Ga2AsSe [P4/mmm] was studied in r2SCAN+rVV10, where its ΔHf equals -0.28 eV/atom.

Within DFT-r2SCAN, a (110) slab of Ba3Hf2Se7 [I4/mmm, #139] is found to have a surface energy of 0.49 J/m2.